HfCo2Al5 (space group I4/mmm), (100) surface, 9.8 Å film by PBEsol -> density of states within about 0.2 eV of the Fermi level 0.668 states/eV per atom
Fe8Pt (space group I4/mmm) by HISS -> density of states within about 0.2 eV of the Fermi level 0.313 states/eV per atom, spin polarisation near the Fermi level -43.08 %, largest spin moment on one atom 3.119 μB